Calculations on silicon at the Σ9 (114)[1-10] symmetric tilt grain boundary in bcc molybdenum (0.84 nm² per solute atom) with DFT-r2SCAN (remark: only its sign was checked against measurements) yield a Rice-Wang ΔW_sep per solute, no solute migration to a better surface site after cleavage (< 0 embrittling) of -0.45 eV and a work of separation with solute minus that without, per area (solute not moved to another surface site after cleavage) of -0.09 J/m².

With DFT-PBEsol, we obtain for fcc Cu Σ9 (221)[1-10] symmetrical tilt grain boundary with Ru impurity (0.77 nm² per solute atom) (remark: only its sign in r2SCAN was checked against measurements) a free-surface minus interface segregation energy per solute atom (Rice-Wang, negative = embrittling), with the most stable site on either fracture surface of 0.06 eV.

With RPBE, we obtain for Si solute atom at the [0001]-tilt Σ7 (21-30) symmetric GB in hexagonal close-packed Ru (0.61 nm² per solute atom) (remark: only its sign in r2SCAN was checked against measurements; the host has moments that may be an artifact) a Rice-Wang ΔW_sep per solute, no solute migration to a better surface site after cleavage (< 0 embrittling) of -0.12 eV.

With RPBE, we obtain for Si in the symmetric tilt Σ3(112)/[1-10] GB of fcc Ir (0.72 nm² per solute atom) (remark: only its sign in r2SCAN was checked against measurements) a Rice-Wang ΔW_sep per solute, no solute migration to a better surface site after cleavage (< 0 embrittling) of -0.48 eV.

Calculations on grain-boundary Ru in fcc Rh, S11 (113)[1-10] symmetric tilt boundary (0.84 nm² per solute atom) with RPBE (remark: only its sign in r2SCAN was checked against measurements) yield a free-surface minus interface segregation energy per solute atom (Rice-Wang, negative = embrittling), with the most stable site on either fracture surface of -0.01 eV.

Calculations on As substituting for Si at the coincidence interface of C54 TiSi2(001) with bcc Ta(110) (1 solute atom per 1.18 nm², 6:15 surface cell match, 10.7° rotation, Ta strained by 1.6% and 0.2%, a < b < c setting) with RPBE (remark: the same calculation in r2SCAN missed its lab check; an idealized interface, with no sites tried inside the Ta; the conductor would break within itself first) yield a Δ(2γ_int) per solute atom in the Rice-Wang model, solute on the Ta fracture surface (negative = embrittling) of -0.87 eV.

With DFT-r2SCAN, we obtain for Cl on the Co site at the Σ11 (113)[1-10] symmetric tilt grain boundary in fluorite CoSi2 (0.94 nm² per solute atom) (remark: not checked against measurements; the host has moments that may be an artifact; the fracture surfaces are metastable) a free-surface minus interface segregation energy per solute atom (Rice-Wang, negative = embrittling), with the most stable site on either fracture surface of -4.70 eV, a change in the Griffith work of interfacial separation due to the solute (most stable site on either fracture surface) of -0.80 J/m² and a solute segregation energy to the free surface of CoSi2, substitutional bulk reference, most favourable site on either fracture surface (negative favours segregation) of -5.61 eV.